First-principles data

| formula | space group | case | functional | E_form [eV per atom] |
|---|---|---|---|---|
| Tl3Be2F7 | R3m | no spin | r2SCAN+rVV10 | -2.74 |